First-principles data

[AM05] Sb₄SeTe₅ in Imm2, no. 44 (remark: doubtful: it includes the strain energy of another functional's geometry): formation energy = -0.01 eV/atom